Calculations on Ti<sub>3</sub>Rh<sub>2</sub>Sn<sub>3</sub> in P-62m with r2SCAN yield an absorption of a small sphere in water (400 to 700 nm) of 12 μm²/μm³ and an absorption of a small sphere in water (700 to 1350 nm) of 4.0 μm²/μm³.